PBEsol ΔSCF on r²SCAN+rVV10 geometries run on clean Ru(0001) surface, surface Ru atom (bonded to 9 Ru, and to O of the adsorbate; 0.1 Å above the adsorbate-free surface's top heavy atom; one of 3 alike) beside intact adsorbed Hf(OMe)4, 0.99 nm⁻² coverage (remark: its lab check passed, but had no case like this) finished: core-level Ru 3d5/2 binding energy (from the Fermi level, calibrated to one measured line) = 279.92 eV, core-level Ru 3d5/2 binding-energy shift (relative to the substrate's own line) = -0.07 eV
r²SCAN ΔSCF on r²SCAN+rVV10 geometries run on clean RuAl(110) slab, surface Ru atom (bonded to H, 6 Al and 4 Ru; level with the adsorbate-free surface's top heavy atom; one of 2 alike) beside intact adsorbed Al(NMe2)3, 1.00 nm⁻² coverage (remark: its lab check passed, but had no case like this; its calibration, in a metal, may not carry over) finished: core-level Ru 3d5/2 binding energy (from the Fermi level, calibrated to one measured line) = 278.59 eV